1. gaseous IrO2H2, name: dihydridodioxoiridium: binary-encounter-Bethe (BEB) theory on Hartree-Fock orbitals with an ωB97M-V threshold (remark: not checked against measurements; its ionization threshold is unsure; Hartree-Fock's electronic state may differ from DFT's) electron-impact total ionization cross section (TICS) at 70 eV 7.44 Å², electron-impact total ionization cross section (TICS) at 100 eV 7.62 Å², electron-impact total ionization cross section (TICS) at 200 eV 6.54 Å², electron-impact total ionization cross section (TICS) at 500 eV 4.10 Å², electron-impact total ionization cross section (TICS) at 1000 eV 2.56 Å²
2. gaseous Rh(CO)3(NO), name: tricarbonyl(nitrosyl)rhodium: binary-encounter-Bethe (BEB) theory on Hartree-Fock orbitals with an ωB97M-V threshold (remark: not checked against measurements; its ionization threshold is unsure; Hartree-Fock's electronic state may differ from DFT's) electron-impact total ionization cross section (TICS) at 70 eV 14.7 Å², electron-impact total ionization cross section (TICS) at 100 eV 15.2 Å², electron-impact total ionization cross section (TICS) at 200 eV 13.1 Å², electron-impact total ionization cross section (TICS) at 500 eV 8.27 Å², electron-impact total ionization cross section (TICS) at 1000 eV 5.17 Å²